Simulation summary

| Formula | Symmetry | Theory | Magnitude of d33 along [001] [pC/N] |
|---|---|---|---|
| orthorhombic silver(III) oxide | Fdd2, orthorhombic | r2SCAN, for one domain at 0 K | 2.2 |
| rhombohedral LaBiO3 | R3c, rhombohedral | r2SCAN, for one domain at 0 K | 4.5 |